[DFT-r2SCAN] o-Zr3N4: average self-force constant of Zr = 286 N/m, average self-force constant of N = 220 N/m
[r2SCAN+rVV10] Ba2SrCaTe4 (space group P2/m): average self-force constant of Ba = 64 N/m, average self-force constant of Sr = 65 N/m, average self-force constant of Ca = 48 N/m, average self-force constant of Te = 62 N/m
[DFT-r2SCAN] KNaTiO3 (space group C2/c): average self-force constant of K = 38 N/m, average self-force constant of Na = 78 N/m, average self-force constant of Ti = 492 N/m, average self-force constant of O = 198 N/m
[DFT-r2SCAN] brannerite-type ThTi2O6: average self-force constant of Th = 277 N/m, average self-force constant of Ti = 344 N/m, average self-force constant of O = 198 N/m
[DFT-r2SCAN] Ca2ZnSnO5 (space group Cmc21): average self-force constant of Ca = 137 N/m, average self-force constant of Zn = 189 N/m, average self-force constant of Sn = 401 N/m, average self-force constant of O = 179 N/m
[DFT-r2SCAN] rhombohedral Sr3GdRhO6 (space group R-3c): average self-force constant of Sr = 116 N/m, average self-force constant of Gd = 280 N/m, average self-force constant of Rh = 476 N/m, average self-force constant of O = 150 N/m
[r2SCAN+rVV10] monoclinic PdGeS3 (space group C2/m): average self-force constant of Pd = 200 N/m, average self-force constant of Ge = 253 N/m, average self-force constant of S = 166 N/m
[r2SCAN+rVV10] EuMg2Bi2 (space group P-3m1): average self-force constant of Eu = 55 N/m, average self-force constant of Mg = 63 N/m, average self-force constant of Bi = 87 N/m
[r2SCAN+rVV10] MgWO4 (space group C2/c): average self-force constant of Mg = 153 N/m, average self-force constant of W = 891 N/m, average self-force constant of O = 284 N/m
[DFT-r2SCAN] orthorhombic GdLu7O12 (space group I212121): average self-force constant of Gd = 266 N/m, average self-force constant of Lu = 255 N/m, average self-force constant of O = 178 N/m
[DFT-r2SCAN] orthorhombic W2CoB2 (space group Immm): average self-force constant of W = 324 N/m, average self-force constant of Co = 246 N/m, average self-force constant of B = 210 N/m
[DFT-r2SCAN] thenardite (Na2SO4) (space group Fddd): average self-force constant of Na = 52 N/m, average self-force constant of S = 1251 N/m, average self-force constant of O = 356 N/m
[r2SCAN+rVV10] monoclinic SnC2O4 (space group C2/c): average self-force constant of Sn = 134 N/m, average self-force constant of C = 874 N/m, average self-force constant of O = 422 N/m
[DFT-r2SCAN] Na2PdS2 (space group Cmc21): average self-force constant of Na = 33 N/m, average self-force constant of Pd = 196 N/m, average self-force constant of S = 118 N/m
[DFT-r2SCAN] monoclinic Ba2Sr(BO3)2 (space group C2/m): average self-force constant of Ba = 94 N/m, average self-force constant of Sr = 153 N/m, average self-force constant of B = 590 N/m, average self-force constant of O = 273 N/m
[DFT-r2SCAN] SmMnSbO (space group P4/nmm): average self-force constant of Sm = 166 N/m, average self-force constant of Mn = 100 N/m, average self-force constant of Sb = 117 N/m, average self-force constant of O = 148 N/m
[r2SCAN+U] monoclinic Ca5FeO6 (space group C2/m): average self-force constant of Ca = 160 N/m, average self-force constant of Fe = 96 N/m, average self-force constant of O = 126 N/m
[r2SCAN+rVV10] orthorhombic ordered CrTeBr0.5Cl0.5 (space group Pmm2): average self-force constant of Cr = 140 N/m, average self-force constant of Te = 115 N/m, average self-force constant of Br = 74 N/m, average self-force constant of Cl = 71 N/m
[DFT-r2SCAN] Ba2PtH6 (space group Cmce): average self-force constant of Ba = 76 N/m, average self-force constant of Pt = 314 N/m, average self-force constant of H = 70 N/m
[DFT-r2SCAN] rock salt LiBr (space group Fm-3m): average self-force constant of Li = 19 N/m, average self-force constant of Br = 42 N/m
[DFT-r2SCAN] Ca2Sn3O8 (space group C2/m): average self-force constant of Ca = 127 N/m, average self-force constant of Sn = 434 N/m, average self-force constant of O = 202 N/m
[r2SCAN+rVV10] NaB3H8 (space group Pmn21): average self-force constant of Na = 24 N/m, average self-force constant of B = 465 N/m, average self-force constant of H = 147 N/m
[DFT-r2SCAN] orthorhombic K2Cu(CO3)2 (space group Fdd2): average self-force constant of K = 44 N/m, average self-force constant of Cu = 236 N/m, average self-force constant of C = 867 N/m, average self-force constant of O = 385 N/m
[DFT-r2SCAN] Ba2SeO5 (space group I4mm): average self-force constant of Ba = 95 N/m, average self-force constant of Se = 742 N/m, average self-force constant of O = 205 N/m
[DFT-r2SCAN] hexagonal BaNi2Al9 (space group P6/mmm): average self-force constant of Ba = 56 N/m, average self-force constant of Ni = 175 N/m, average self-force constant of Al = 108 N/m
[DFT-r2SCAN] A15 Mo3Ga: average self-force constant of Mo = 236 N/m, average self-force constant of Ga = 172 N/m
[DFT-r2SCAN] trigonal MgPtAsO6 (space group P-31c): average self-force constant of Mg = 104 N/m, average self-force constant of Pt = 795 N/m, average self-force constant of As = 393 N/m, average self-force constant of O = 253 N/m
[DFT-r2SCAN] tetragonal YScOSe2 (space group P4/nmm): average self-force constant of Y = 199 N/m, average self-force constant of Sc = 114 N/m, average self-force constant of O = 191 N/m, average self-force constant of Se = 92 N/m
[DFT-r2SCAN] monoclinic BaTi2F10 (space group C2/c): average self-force constant of Ba = 87 N/m, average self-force constant of Ti = 474 N/m, average self-force constant of F = 141 N/m
[r2SCAN+U] YCrWO6 (space group Pna21): average self-force constant of Y = 212 N/m, average self-force constant of Cr = 354 N/m, average self-force constant of W = 669 N/m, average self-force constant of O = 242 N/m
[r2SCAN+U] monoclinic CoTeO4 (space group P21/c): average self-force constant of Co = 177 N/m, average self-force constant of Te = 676 N/m, average self-force constant of O = 235 N/m
[r2SCAN+rVV10] tetragonal ordered AgGa0.5Al0.5Te2 (space group I-4): average self-force constant of Ag = 53 N/m, average self-force constant of Ga = 125 N/m, average self-force constant of Al = 135 N/m, average self-force constant of Te = 121 N/m